First-principles data

Within PET-OMat-S (machine-learned potential), rhombohedral GaCe (R-3m, rhombohedral) is found to have a structural energy difference relative to the Cmcm form of 204.2 meV atom⁻¹.
cubic BrI (F-43m, cubic) was studied in RPA@r²SCAN (remark: doubtful: it includes the strain energy of another functional's geometry), where its structural energy difference relative to the Cmcm form equals 807.8 meV atom⁻¹.
Within EAM (force field), CuAl (P-6m2) is found to have a structural energy difference relative to the Cmcm form of 213.1 meV atom⁻¹.
Within DFT-r2SCAN, tetragonal FeHf2Si (I-4m2, tetragonal) (remark: doubtful: the cells may be in different spin or electronic states, so their differences needn't come from the stated change) is found to have a structural energy difference relative to the Cmcm form of 71.53 meV atom⁻¹.
IrSn (Cmcm) was studied in RPA@r²SCAN, where its structural energy difference relative to the Cmcm form equals -2.10 meV atom⁻¹.
orthorhombic PbFBr (Cmcm, orthorhombic) (initial space group P21/m) was studied in DFT (LDA) (remark: doubtful: it includes the strain energy of another functional's geometry), where its structural energy difference relative to the Cmcm form equals -0.11 meV atom⁻¹.
Within DFT (LDA), Cs3H2F (I4/mmm) (remark: doubtful: it includes the strain energy of another functional's geometry) is found to have a structural energy difference relative to the Cmcm form of 2.28 meV atom⁻¹.
Within LDA (VWN), hexagonal ScSi2 (P6/mmm, hexagonal) (remark: doubtful: it includes the strain energy of another functional's geometry) is found to have a structural energy difference relative to the Cmcm form of 161.2 meV atom⁻¹.